First-principles data

Q: What does DFT-PBEsol give for the Lu-Co-Ga compound LuCoGa5 [P4/mmm, no. 123]?
A: The atomic volume is 16.2 A^3/atom.

Q: What does DFT (LDA) give for IrPtNi2Al4 [I4mm]?
A: The electronic density of states near the Fermi level (within about 0.2 eV) is 0.438 states/eV per atom.

Task: estimate the r2SCAN+rVV10 result for YFeIrSi2 (yttrium iron iridium silicide) [I-4m2, no. 119] (-1% (001) biaxial strain).
Answer: electronic density of states near the Fermi level (within about 0.2 eV) 0.427 states/eV per atom, elastic strain energy 3.517 meV atom⁻¹ and mean in-plane stress (negative in compression) -3.556 GPa

Q: What does DFT-PBEsol give for RuFeP4 [P2/m] (-1% biaxial strain in the (001) plane)?
A: The atomic volume is 13.1 A^3/atom.

Task: estimate the DFT-PBEsol result for Heusler Co2HfSn [Fm-3m, no. 225].
Answer: lattice parameter a 6.165 Å, density 11.77 g/cm³ and mean distance to the closest neighbouring atom 2.670 Å
In experiments on it, a = 6.218 Å (L2_1) and the density is 11.56 g/cm³ (AlCu2Mn type, X-ray density).

Task: estimate the hybrid DFT (HSE06) result for BrCl5Tl2V [I4mm, no. 107].
Answer: net magnetization 0.11 Bohr magnetons per atom

Q: What does DFT-PBEsol give for Pd7PbP2 (palladium lead phosphide) [I4/mmm, no. 139] (remark: doubtful)?
A: The electronic density of states near the Fermi level (within about 0.2 eV) is 0.414 states/eV per atom.

Task: estimate the DFT-PBEsol result for Co3Si (cobalt silicide) [Pm-3m, no. 221].
Answer: net magnetization 0.27 Bohr magnetons per atom

Task: estimate the rMS-RPBEl result for AlB2 (aluminum boride) [P6/mmm, no. 191] (+2.4% shear, axes [11-20] and [1-100]).
Answer: electronic density of states near the Fermi level (within about 0.2 eV) 0.126 states/eV per atom, elastic strain energy 3.624 meV atom⁻¹ and shear component of the stress tensor 5.500 GPa

Task: estimate the EAM (force field) result for the Zr-Ni compound Zr5Ni3 [P4/mmm, no. 123].
Answer: wavenumber of the lowest-lying optical phonon at the Brillouin zone centre (negative if imaginary) 71.41 cm⁻¹

Q: What does DFT (r2SCAN) give for the Au-Zn compound Au5Zn [P-62m, no. 189] (-1.5% uniaxial deformation along [0001])?
A: The atomic volume is 17.0 A^3/atom.

Q: What does DFT (LDA) give for C8H12S4 [P-1, no. 2] (3 GPa)?
A: The electron effective mass is 1.88 mₑ.

Task: estimate the hybrid DFT (HSE06) result for RbTlSc2Se4 [P-6m2] (on the lattice of RbTlSc2S4).
Answer: elastic constant C33 131.8 GPa, elastic constant C44 44.64 GPa, Poisson's ratio (Hill) 0.289, longitudinal acoustic velocity (polycrystalline average) 4.456 km s⁻¹, aggregate shear-wave velocity V_S 2.428 km s⁻¹ and elastic-constant Debye temperature T_D 280.3 K

Task: estimate the DFT-PBEsol result for Cd5S3Se2 [Immm, no. 71] (+0.75% shear, axes [001] and [100]).
Answer: electronic density of states near the Fermi level (within about 0.2 eV) 0.203 states/eV per atom, elastic strain energy 0.137 meV atom⁻¹ and shear component of the stress tensor 0.331 GPa

Q: What does r2SCAN+D3(BJ) give for Cs2Hg2Se3 (cesium mercury selenide) [C2/m, no. 12]?
A: The computed lowest direct bandgap is 0.602 eV.

Task: estimate the MACE-MPA-0 (machine-learned potential) result for Cs3RbOCl2 [Immm].
Answer: Hill shear modulus 6.94 GPa, Hill-averaged Young's modulus 17.99 GPa, Poisson's ratio (Hill) 0.296, longitudinal acoustic velocity (polycrystalline average) 2.630 km s⁻¹, aggregate shear-wave velocity V_S 1.414 km s⁻¹ and elastic-constant Debye temperature T_D 138.6 K

Task: estimate the DFT (r2SCAN) result for HfAu4 [I4/m] (on the lattice of TiAu4).
Answer: mean distance to the closest neighbouring atom 2.820 Å and avg. NN distance at the Hf site (12 neighbors) 2.872 Å

Q: What does PET-OMat-S (machine-learned potential) give for Cr5Ga2C3 (chromium gallium carbide) [R-3m, no. 166] (4 GPa)?
A: The atomic volume is 10.5 A^3/atom.

Task: estimate the hybrid DFT (HSE06) result for WMoRu5Ir [C2].
Answer: electronic density of states near the Fermi level (within about 0.4 eV) 0.628 states/eV per atom

Q: What does hybrid DFT (HSE06) give for the Ti-Pt-Cu compound Ti3Pt12Cu [P4/mmm, no. 123]?
A: The atomic volume is 14.8 A^3/atom.

Task: estimate the DFT (r2SCAN) result for Ta4AuHgC2 (tantalum gold mercury carbide) [P-6m2, no. 187].
Answer: E_f -0.46 eV per atom

Task: estimate the hybrid DFT (HSE06) result for NbW7 [P4/mmm].
Answer: atomic volume 16.0 A^3/atom

Task: estimate the DFT (r2SCAN) result for orthorhombic AgCNS [Pnnm] (+1% biaxial strain in the (001) plane).
Answer: maximum distance from S to its first-shell neighbors 1.645 Å and out-of-plane strain normal to (001) -1.510 %

Task: estimate the DFT-PBEsol result for FeSi [P6/mmm].
Answer: density 5.522 g/cm³, mean distance to the closest neighbouring atom 2.362 Å, lattice parameter a 4.787 Å, lattice parameter c 3.814 Å and avg. NN distance at the Si site (6 neighbors) 2.368 Å
In the lab, FeSi (cubic, P213) shows a density of 6.1 g/cm³ (298 K).

Q: What does DFT-PBEsol give for MgIn2P2 (magnesium indium phosphide) [P63/mmc, no. 194]?
A: The wavenumber of the lowest-lying optical phonon at the Brillouin zone centre (negative if imaginary) is 35.53 cm⁻¹.

Task: estimate the DFT (r2SCAN) result for beta-CdO4U (+0.8% uniaxial deformation along [001]).
Answer: maximum distance from U to its first-shell neighbors 2.182 Å and average lateral strain -0.345 %

Q: What does DFT-PBEsol give for the Pt-Co-Pd compound PtCo4Pd [P3m1, no. 156] (fixed FeCo4Pd cell)?
A: The mean distance to the closest neighbouring atom is 2.418 Å and the avg. NN distance at the Pt site (12 neighbors) is 2.616 Å.

Task: estimate the DFT-PBEsol result for the Mn-Fe-Pt-Ni compound Mn2FePtNi8 [Cm, no. 8] (-1.6% (100) biaxial strain).
Answer: atomic volume 11.0 A^3/atom

Task: estimate the WC result for BaFLiSe [P4/nmm, no. 129].
Answer: Hill shear modulus 26.18 GPa, Hill-averaged Young's modulus 65.62 GPa, elastic constant C11 90.34 GPa, elastic constant C12 19.61 GPa and elastic constant C13 32.75 GPa

Task: estimate the hybrid DFT (HSE06) result for CsTlTcFCl5 [P4mm] (remark: doubtful: the cells may be in different spin or electronic states, so their differences needn't come from the stated change).
Answer: electronic density of states near the Fermi level (within about 0.4 eV) 0.347 states/eV per atom

Task: estimate the DFT-PBEsol result for ZrRuSi (zirconium ruthenium silicide) [P-62m, no. 189].
Answer: spectral reflectance at 589 nm 56.16 %, real refractive index (589 nm) 4.187, imaginary refractive index (589 nm) 3.361, real refractive index (193 nm) 1.972 and imaginary refractive index (193 nm) 1.846

Task: estimate the PET-MAD-S 1.6 (machine-learned potential) result for TaNbN2 [Pc].
Answer: wavenumber of the lowest-lying optical phonon at the Brillouin zone centre (negative if imaginary) 162.4 cm⁻¹